Computed values

Crystal, Symmetry, Method, Electron λ_mfp(300 K) [nm]
SrPd2Ag3, Cmmm, "phonons alone in PBEsol, at 300 K", 23.8